DFT results

- ordered Mg0.5Cd0.5Te (space group P-4m2): TASK theoretical energy band gap 2.91 eV
- ordered Cs0.5K0.5HS (space group Pm): evGW@r2SCAN theoretical energy band gap 6.39 eV
- ordered Ga0.5Al0.5Sb (space group R3m), under biaxial strain of -1.2% in the (0001) plane: CAM-B3LYP theoretical energy band gap 3.51 eV
- ordered Cd0.125Zn0.875S0.625Se0.375 (space group P3m1): DSH theoretical energy band gap 2.32 eV
- ordered Mg0.25Cd0.75S0.75Se0.25 (space group P3m1), under biaxial strain of +1.2% in the (0001) plane: HSE theoretical energy band gap 2.08 eV
- Au2S3Sn (space group Cc): evGW@r2SCAN theoretical energy band gap 1.21 eV
- potassium metatantalate (space group Pm-3m), uniaxial ε_[110] = +1.5%, ε_⊥ = 0: r²SCAN theoretical energy band gap 2.51 eV [expt.: KTaO3 (Pm-3m): band gap = 3.6 eV (n-type)]
- Cs2LiScCl6 (space group Fm-3m): GGA-PBEsol theoretical energy band gap 3.80 eV
- BBaO3Rb (space group C2/m): HSE theoretical energy band gap 4.90 eV
- PbSSeSn (space group P2/m), under biaxial strain of +1.6% in the (010) plane: HSEsol+SOC theoretical energy band gap 0.00 eV
- MgCN2 (space group R-3m): HSE12 theoretical energy band gap 5.53 eV
- CsNa2SbSe2S2 (space group Fmm2): HSE theoretical energy band gap 2.99 eV